DFT results

## AlGa₃Sb₄ in P-43m, at 600 K
r2SCAN+rVV10 results
Λ_median of heat-carrying phonons: 380 nm
κ-weighted median phonon speed: 2.4 km s⁻¹
κ-weighted median phonon relaxation time: 170 ps